Simulation summary

| Crystal | Method | ΔS_r(T = 298 K, P = 1 bar) [J/(mol K)] | Reaction zero-point energy change ΔE_ZPE [kJ mol⁻¹] |
|---|---|---|---|
| gas-phase oxidative addition Rh(EtCp)(CO) + NH3 → RhH(EtCp)(NH2)(CO) | ωB97X-D3(BJ) | -158.9 | 5.2 |